Q: What does ωB97M-V/C-PCM//B3LYP-D4 give for Ge-Si bond breaking by H2O in the water-solvated Ge(SiH₃)(OH)₂-SiH₃ cluster model of SiGe (alternative direct route with no adduct rather than the lowest route found, in neat water with 4 additional explicit waters) (remark: this method missed its lab check; ωB97M-V's barriers for Ge and SiGe are far above those from measured etch rates)?
A: The overall free-energy barrier ΔG‡ (25 °C, largest climb from the reactants or any earlier minimum) is 162.9 kJ/mol.

Q: What does LC-ωPBE-D3(BJ)/SMD//B3LYP-D4 give for H₃PO₄-induced B–O bond rupture in aqueous solution for the borosilicate glass model B(OH)₂-OSi(OH)₃ (no additional explicit waters, 1 M etchant, associative alternative to the lowest path found) (remark: this method missed its lab check)?
A: The overall free-energy barrier ΔG‡ (25 °C, largest climb from the reactants or any earlier minimum) is 50.0 kJ/mol.

Task: estimate the r2SCAN-D4/SMD//B3LYP-D4 result for H₃PO₄ attack on cluster-modeled low-k organosilicate (Si(CH₃)(OH)₂-OSiH₃) in water with Si-O bond rupture (explicit solvation by 4 further H2O, 1 mol dm⁻³ etchant, associative mechanism as an alternative to the lowest route found) (remark: this method missed its lab check).
Answer: overall free-energy barrier ΔG‡ (25 °C, largest climb from the reactants or any earlier minimum) 73.3 kJ/mol

Q: What does LC-ωPBE-D3(BJ)/SMD//B3LYP-D4 give for the aqueous cleavage of the Si-O bond of Si(OH)3-OPO(OH)2 (a cluster model of phosphosilicate glass) by HF2⁻ with NH4⁺ (associative reaction path, 1 M etchant as a preformed complex, 3 added explicit waters) (remark: this method missed its lab check)?
A: The overall free-energy barrier ΔG‡ (25 °C, largest climb from the reactants or any earlier minimum) is 35.9 kJ/mol and the log10(k_Eyring/s⁻¹) per bond at 25 °C with 1 mol/L pre-associated etchant is 6.5.

Task: estimate the ωB97M-V/SMD//B3LYP-D4 result for the Hf–O cleavage reaction HfF₃–OSi(OH)₃ + HF + H₃O⁺ in water (hafnium silicate cluster model) (3 further explicit waters, etchant at 1 mol/L, its parts already together, a second alternative to the lowest path found, a path on which the metal first binds the new group) (remark: this method missed its lab check; the metal has fewer neighbors than in many solids, so may react far more easily than its film; the metal may hold too few waters; ωB97M-V's barriers on metals are below measured ones; forms with a further bridge, which can be much lower, were left out).
Answer: overall free-energy barrier ΔG‡ (25 °C, largest climb from the reactants or any earlier minimum) 33.9 kJ/mol

Task: estimate the ωB97M-V/SMD//B3LYP-D4 result for acidic In–As hydrolysis (cluster: In(OH)₂(H₂O)-AsH₂, model for: InAs, etchant: aq. H₃O⁺) (1 further explicit water, etchant at 1 mol/L, hydrolysis) (remark: this method missed its lab check; the metal has fewer neighbors than in many solids, so may react far more easily than its film; the metal may hold too few waters; with so few waters the barrier may be far off; ωB97M-V's barriers on metals are below measured ones).
Answer: overall free-energy barrier ΔG‡ (25 °C, largest climb from the reactants or any earlier minimum) 115.9 kJ/mol and log₁₀(k_TST/s⁻¹) per bond (25 °C, [etchant] = 1 M) -7.5

Task: estimate the PBE0-D3(BJ)/SMD//B3LYP-D4 result for the aqueous cleavage of the Si-O bond of Si(CH3)2-O in the ring Si(CH3)2O(SiH2O)3 (a cluster model of a low-k organosilicate) by OH⁻ (3 further explicit waters, etchant at 1 mol/L, associative path) (remark: this method missed its lab check).
Answer: overall free-energy barrier ΔG‡ (25 °C, largest climb from the reactants or any earlier minimum) 73.7 kJ/mol and log₁₀(k_TST/s⁻¹) per bond (25 °C, [etchant] = 1 M) -0.1

Q: What does ωB97M-V/C-PCM//B3LYP-D4 give for aqueous hydrolysis of the Si–O bond in the Hf silicate model cluster SiF₃-OHf(OH)₃ with the assistance of H₃PO₄ (explicit solvation by 3 further H2O, 1 mol dm⁻³ etchant, associative mechanism as an alternative to the lowest route found) (remark: this method missed its lab check; rough, as a constrained structure stands in for a saddle; the metal has fewer neighbors than in many solids, so may react far more easily than its film; the metal may hold too few waters; forms with a further bridge, which can be much lower, were left out)?
A: The overall free-energy barrier ΔG‡ (25 °C, largest climb from the reactants or any earlier minimum) is 54.2 kJ/mol.